Calculated properties

With DFT-r2SCAN, we obtain for CrNb3Se6 in P6322 an enthalpy of formation of -1.02 eV/atom. Calculations on MgInMoO4 in Imma with r2SCAN+U yield an enthalpy of formation of -2.23 eV/atom. With DFT-r2SCAN, we obtain for Bi$_2$Pd$_5$Sb$_2$ in C2/m an enthalpy of formation of -0.24 eV/atom. Calculations on W$_3$TiTl$_2$O$_{12}$ in C2 with DFT-r2SCAN yield an enthalpy of formation of -2.31 eV/atom. Calculations on V$_2$IrBaO$_8$ in P$\bar{3}$ with DFT-r2SCAN yield an enthalpy of formation of -2.31 eV/atom. With DFT-r2SCAN, we obtain for Ni3SnSe2S2 in C2 an enthalpy of formation of -0.34 eV/atom. Calculations on ordered Ba$_{0.5}$Sr$_{0.5}$MgGe in P4mm with DFT-r2SCAN yield an enthalpy of formation of -0.63 eV/atom. Calculations on Pt$_8$Ti$_2$Ge in Immm with DFT-r2SCAN yield an enthalpy of formation of -0.71 eV/atom. Calculations on V$_2$TiAg$_2$Se$_6$ in C2/m with DFT-r2SCAN yield an enthalpy of formation of -0.81 eV/atom. With DFT-r2SCAN, we obtain for SnInAu$_2$ in Pmmn an enthalpy of formation of -0.21 eV/atom. Calculations on LiScC$_2$N$_4$ in Pbcn with DFT-r2SCAN yield an enthalpy of formation of -0.85 eV/atom. With DFT-r2SCAN, we obtain for Al$_{11}$PtSr in C2/m an enthalpy of formation of -0.25 eV/atom.